First-principles data

1. elementary step N₂H₄* + * → NH₂NH* + H* on Ru(0001): r2SCAN+rVV10//rev-vdW-DF2 (remark: not checked against measurements) reaction energy (each species adsorbed separately) -0.81 eV
2. non-crystalline InGaZnO4 formed by cooling at 3 kelvin per picosecond, O atom (bonded to 1 Ga and 3 Zn at 1.95 to 2.18 Å), quenched sample no. 2, free of defects: HSE06 on r2SCAN geometries (remark: such values missed their lab check; a learned potential made the glass) quadrupole coupling C_Q of ¹⁷O -2.93 MHz
3. monoclinic (P21/c) Hf0.5Zr0.5O2 with Gd on 3.12% of the cation sites and Ta on 3.12% of the cation sites, stress-free, one quasi-random Hf15Zr15GdTaO64 cell: LDA (remark: not checked against measurements) shortest edge of the pseudocubic cell 5.073 Å, middle edge of the pseudocubic cell 5.169 Å, longest edge of the pseudocubic cell 5.227 Å
4. alpha-Ga2O3 (R-3c), interstitial N: DD-RSH-CAM (remark: a lower state may be missing; the host's gap may be too wide; this method missed its lab check) transition level above valence band (+3/+2) 3.28 eV, transition level below conduction band (+3/+2) 2.62 eV, transition level above valence band (+2/0) 3.31 eV, transition level below conduction band (+2/0) 2.59 eV, transition level above valence band (0/-1) 4.22 eV, transition level below conduction band (0/-1) 1.68 eV
5. m-phase ZrO2 (P21/c) containing scandium at 9.38% and vanadium at 9.38% of all cations, fully relaxed, single Zr26Sc3V3O64 SQS: PBEsol (remark: not checked against measurements) computed band gap (counting any defect levels) 2.00 eV
6. amorphous In-Ga-Zn-O (In:Ga:Zn = 5:1:6), 6 Ga atoms, quenched sample no. 4, free of defects: r2SCAN (remark: not checked against measurements; a learned potential made the glass) standard deviation over atoms of the initial-state Ga 1s shift 0.16 eV, lowest initial-state Ga 1s binding-energy shift (relative to their mean) -0.20 eV, highest initial-state Ga 1s binding-energy shift (relative to their mean) 0.20 eV
7. pair of neutral He and Ta atoms in vacuum, energetically most favorable electronic state identified: scalar-relativistic r2SCAN energy of the next electron configuration found above the lowest (0.6 Å apart) 0.40 eV, energy of the next electron configuration found above the lowest (0.7 Å apart) 0.26 eV, energy of the next electron configuration found above the lowest (0.8 Å apart) 0.24 eV, energy of the next electron configuration found above the lowest (0.9 Å apart) 0.31 eV, energy of the next electron configuration found above the lowest (1 Å apart) 0.44 eV, energy of the next electron configuration found above the lowest (1.1 Å apart) 0.37 eV
8. otherwise H-covered diamond(111), reaction C2H4(g) → C2H4* (addition to dangling bonds; one C atom bonds to each site) at two neighbouring top atoms (bare C and bare C), 0.88 nm² cell: r2SCAN+rVV10 (remark: not checked against measurements; a structure isn't fully relaxed; its electronic state is in doubt) reaction energy (from the separated reactants to the product) -3.96 eV
9. Si dangling bond (backed by two Si and one O) with added F near the interface of SiO2 on Si(001) (model 3), at a depth of 0.8 Å in the Si from interface 2: HISS (remark: one site in one model; shallow levels aren't counted; a lower structure may be missing) stable charge across the gap of Si 0.00 e
10. amorphous Si3N4 surface with 4.3 NH2 nm⁻² and 4.3 NH nm⁻², MoCl5 adsorbed on a full inhibitor layer of 1,2-ethanedithiol (bound by ethanedithiol + NH2* → C2H5S2* + NH3; 3.4 per nm²), cell footprint 1.16 nm²: rev-vdW-DF2//r2SCAN+rVV10 (remark: not checked against measurements; one patch of a glass that a learned potential made; the reference layer relaxed to a lower form; the slab has a lower form) molecular adsorption energy (negative if bound) -1.00 eV
11. diamond cubic silicon (Fd-3m), pair made of a Si interstitial and a substitutional B atom, charge 0, spin 1/2, about Cs symmetry, nucleus: Si with 1 B at 2.02 Å and 3 Si at 2.35 to 2.38 Å, 2.02 Å from the atom with the most spin: r2SCAN on HSE06 geometries (remark: this charge is never the stable one; the isotropic part lacks core polarization) isotropic ²⁹Si hyperfine coupling a -18.5 MHz, axial ²⁹Si hyperfine coupling b (A∥ = a + 2b) -0.66 MHz
12. 4H-SiC (P63mc), vanadium (V, which isn't a vacancy) on Si's site, on the quasi-cubic site of Si, net spin 1 μB at charge 0 and 2 μB at charge -1: HSE06 mass-weighted displacement ΔQ between the charge states (0/-1) 0.61 amu^½ Å, largest displacement of an atom between the charge states (0/-1) 0.07 Å
13. intermediate in the gas-phase ligand metathesis ZrCl4 + AlI3 → ZrCl3I + AlClI2, singlet, with both the reactant and the product bonds: ωB97X-D3(BJ) entropy at 298 K and 1 bar relative to the separated reactants -158.8 J/(mol K), total Hirshfeld charge on the first reactant's atoms -0.02 e
14. Ti at the Σ11 (113)[1-10] symmetric tilt grain boundary in fcc Ir, one solute atom per 0.86 nm²: RPBE (remark: only its sign in r2SCAN was checked against measurements) Rice-Wang change in the work of separation per solute atom (negative if embrittling) (solute at its most stable site on either fracture surface) -0.12 eV
15. gas-phase formation of MoO2ClI and SiH2ClI from MoO2Cl2 and SiH2I2 via ligand exchange: PW6B95-D3(BJ)//ωB97X-D3(BJ) (remark: not checked against measurements) activation enthalpy at 298 K (from separated reactants, singlet path) 81.3 kJ/mol
16. lone rhodium adatom on suspended monolayer 1H-WS2 with a tungsten monovacancy: HSE06+rVV10 on r2SCAN+rVV10 geometries (remark: the same calculation in r2SCAN+rVV10 missed its lab check) binding energy (at its deepest site, against the free atom, positive if bound) 8.92 eV, energy relative to the free atom (at the transition state for passing through) -4.78 eV, energy relative to an adatom on the pristine sheet (at its deepest site) -6.53 eV, energy relative to an adatom on the pristine sheet (at the transition state for passing through) -2.39 eV
17. cubic purple gold (Fm-3m), neutral Au vacancy defect, reference state for the removed atom: pure Au: PBEsol on rescaled r2SCAN geometries (remark: not checked against measurements) formation energy 2.85 eV
18. the aqueous cleavage of the W-O bond of WO2(OH)-OWO2OH (a cluster model of WO3) by H2O2 (keeping its O-O bond), 3 further explicit waters, etchant at 1 mol/L, a path on which the metal first binds the new group: LC-ωPBE-D3(BJ)/SMD//B3LYP-D4 (remark: this method missed its lab check; includes the metal's uptake of water; the metal may hold too few waters; forms with a further bridge, which can be much lower, were left out) Gibbs energy of the product complex relative to the separated reactants (25 °C) -3.6 kJ/mol
19. reaction CH4* → CH3* + H* on Rh(111) precovered with 7.9 CH3 per nm², 1.01 nm² of surface per periodic cell: harmonic transition-state theory on RPBE//rev-vdW-DF2 (remark: the layer rearranges into a higher form than its reference, and a lower one may exist; the barrier may be too high, as the path starts above the reactants' lowest state; the search may have missed a lower arrangement of the layer) log10 of the backward rate constant in s⁻¹ (300 °C, per site at unit coverages) 10.4
20. single Sc adatom on suspended graphene with a six-atom vacancy formed by removing one hexagonal ring: r2SCAN+rVV10 (remark: this method missed its lab check) binding energy (at its deepest site, against the free atom, positive if bound) 8.85 eV, energy relative to bulk Sc (at its deepest site) -4.65 eV, energy relative to an adatom on the pristine sheet (at its deepest site) -7.29 eV
21. second TS of H3PO4-promoted hydrolytic Si–N bond scission in aqueous Si(OH)3-NHSiH3 (a molecular model of silicon nitride), 3 further explicit waters, etchant at 1 mol/L, associative path; at this point: H transfer: ωB97M-V/SMD//B3LYP-D4 Si-N Wiberg bond order (bond to the leaving group) 0.40, intrinsic atomic orbital charge on the central Si 1.85 e, intrinsic atomic orbital charge on the leaving N -0.94 e
22. skutterudite Ru4LaSb12, crystal structure from r2SCAN: PBEsol mean Fermi velocity 2.65 ×10⁵ m/s
23. a free-standing (111) film of 5 cation layers cut from cubic (Fm-3m) ZrO2, with 2 H2O taken up on each face per 45 Å² cell: r2SCAN on r2SCAN+rVV10 geometries (remark: the same calculation in r2SCAN+rVV10 missed its lab check; the film left that phase as it relaxed, and what it became depends on the search; the bare film was held to its symmetry) energy change from the bare film (per H2O taken up, negative if favorable) -1.502 eV
24. indium zinc oxide (amorphous, 5 In per 1 Zn), In atom (bonded to 4 O; 3.40 Å from the defect) at an O vacancy holding two H (charge 0; as two H on metals; the missing O was bonded to 4 In and 1 Zn; nearest metals Zn at 1.7 Å, In at 2.4 Å, In at 2.6 Å, In at 2.7 Å and In at 2.7 Å): LAK on r2SCAN geometries (remark: such values missed their lab check, which had only other elements; a learned potential made the glass) quadrupole coupling C_Q of ¹¹⁵In 315 MHz